Crystal & System & Theory & Remark & Result \\
\hline
a-HfO$_2$ with a surface OH coverage of 6.7 per nm² & reaction ZnEt2 → ZnEt* + Et* (ZnEt2 = diethylzinc), 1.19 nm² supercell & ωB97M-V//r2SCAN+rVV10 & r2SCAN+rVV10 missed its lab check on barriers; one patch of a glass that a learned potential made & reaction barrier from the adsorbed state 0.56 eV; ΔE$_{TS}$ (vs. separated reactants) -0.53 eV \\
clean TiN(100) & reaction Mo(CO)6 → Mo(CO)5* + CO* at a full inhibitor layer of aniline (bound by aniline → C6H6N* + ½ H2; 4.5 per nm²), 1.78 nm² supercell & rev-vdW-DF2//r2SCAN+rVV10 & not checked against measurements; from a constrained structure, not a true saddle; the inhibitors move aside, over an unknown barrier & ΔE$_{TS}$ (vs. separated reactants) 4.27 eV; reaction barrier from the adsorbed state 4.51 eV; ΔE$_{TS}$ = E$_{TS}$(with inhibitor) − E$_{TS}$(without inhibitor), best site on each surface 4.84 eV \\